Calculated properties

Calculations on rock-salt TiC in Fm-3m with DFT (PBEsol) yield a mean surface energy of the equilibrium shape of 1.90 J/m², a share of the equilibrium shape on its main form of face of 100 %, a flatness of the equilibrium shape of 1, an elongation of the equilibrium shape of 1 and a formation energy of a 5 nm particle of -0.734 eV per atom. Experiment gives TiC (Fm-3m) a mean surface energy of 1.19 J/m² (polycrystal). Calculations on HoO(NO3) in Aem2 with optB86b-vdW yield a density of 5.49 g/cm³ and an energy above competing phases of 29 meV/atom. With derived from HSE06, and from the study of doping limits (r2SCAN+rVV10, against HSE06's band edges), we obtain for SbAsSe3 in P21/c a span between the two doping limits of 1.31 eV. With DFT (r2SCAN), we obtain for CaCu5-type YNi5 a density of 7.99 g/cm³, an energy above competing phases of -29 meV/atom, a cohesive energy of 4.86 eV/atom and a states at Fermi level of 0.72 per eV per atom. Experimentally, it has a density of 7.76 g/cm³ (CaCu5 type, X-ray density from lattice constants). With hybrid DFT (HSE06), we obtain for ZnAlAsS in Pca21 an energy of formation of -0.79 eV/atom. Calculations on AlTi2V2N3 in P63/mmc with r2SCAN+rVV10 yield a largest atomic moment of 0.89 μB, a magnetisation of 0.00 T, a size of the spin polarisation at Fermi level of 0.00 % and a lead of parallel spins over the best other order of -51 meV per magnetic atom. With DFT (r2SCAN), we obtain for the neutral Al vacancy in GaAl2N3 in Cm a change of the net moment by a vacancy of 3 μB. Calculations on YZr2Ru3 in P4/mmm with DFT (r2SCAN) yield a density of 8.80 g/cm³, an energy above competing phases of -6 meV/atom, a cohesive energy of 6.35 eV/atom and a states at Fermi level of 0.31 per eV per atom. With r2SCAN+rVV10, we obtain for In3GaP4 in I-42m an elongation of the equilibrium shape of 1, a flatness of the equilibrium shape of 1, a share of the equilibrium shape on its main form of face of 62 %, a mean surface energy of the equilibrium shape of 0.89 J/m², a formation energy of a 5 nm particle of -0.204 eV per atom and a sphericity of the equilibrium shape of 0.919. Calculations on BiAlTeO6 in P312 with DFT (r2SCAN) yield a depth of the self-trapped electron's level of 2.15 eV and an electron self-trapping energy of 0.78 eV. With hybrid DFT (HSE06), we obtain for ordered PbZr0.75Ti0.25O3 in Pm a calculated band gap with spin-orbit coupling of 3.66 eV. Calculations on Cu2AlBSe4 in I-4 with DFT (r2SCAN) yield a net moment of 0.00 μB/atom. With r2SCAN+rVV10, we obtain for Ag2CuAsSe4 in I-42m a density of 5.81 g/cm³, an energy above competing phases of 67 meV/atom and a cohesive energy of 3.12 eV/atom. With r2SCAN+U, we obtain for CaMn23F48 in P1 a density of 3.93 g/cm³ and an energy above competing phases of 4 meV/atom. With DFT (r2SCAN), we obtain for AuPSe in Pnma a net moment of 0.00 μB/atom. Calculations on ordered Hg0.2Zn0.8Se in R3m with HSE06+D3 yield a calculated band gap of 1.33 eV. With r2SCAN+rVV10, we obtain for ZrSnO4 in Cmmm a volume of 12.4 Å³/atom. Calculations on Ca10Rh4O in P-1 (non-spin-polarized) with DFT (r2SCAN) yield an energy of formation of -0.67 eV/atom. Calculations on Ag16Ga7Al8VS32 in I-4 with r2SCANh (remark: the magnetic order is undecided) yield a net moment of 0.03 μB/atom. Calculations on LaMg3Ag2 in P6/mmm with DFT (r2SCAN) yield a density of 5.09 g/cm³, an energy above competing phases of -2 meV/atom, a cohesive energy of 2.70 eV/atom and a states at Fermi level of 0.63 per eV per atom. Calculations on Tl2Ni3F8 in C2/m with r2SCAN+U yield an energy of formation of -2.17 eV/atom. With r2SCANh, we obtain for InGa7Al24N32 in Cm an energy of formation of -1.38 eV/atom. Calculations on Mg3Al14O24 in Cm with r2SCAN+rVV10 yield a shear modulus of 111 GPa and a Young's modulus of 281 GPa. With r2SCAN+rVV10, we obtain for Sc4AsTe3 in P63/mmc a volume of 23.9 Å³/atom. With DFT (r2SCAN), we obtain for the (10-11) Cu2HfGa surface in P63/mmc (remark: perhaps lowered by a distortion) a surface energy of 2.04 J/m2. Calculations on the (100) AuGeAs surface in C2 with the study of adsorption in HSE06 (starting from r2SCAN+rVV10's structures) yield an adsorption energy of O by HSE06 of 1.28 eV, an adsorption energy of S by HSE06 of 0.07 eV and an adsorption energy of O less that of S by HSE06 of 1.21 eV. With r2SCAN+rVV10, we obtain for C2Te2F6 in P21/c a calculated band gap of 2.71 eV. Calculations on BiGa2Se4 in P4/nnc with DFT (r2SCAN) yield a bulk modulus of 22 GPa. Calculations on Ca2Fe7O11 in C2/m with r2SCAN, with HSE06's ε∞ yield a static permittivity of 35.8. Calculations on MgZr4N5 in I4/m with DFT (LDA) yield an energy of formation of -1.99 eV/atom. Calculations on SrMgHf7O16 in P1 with PBE0 yield a volume of 12.3 Å³/atom. With r2SCAN+rVV10, we obtain for the (20-1) La3Ni4Al7 surface in C2/m (non-spin-polarized) a work function of 3.72 eV.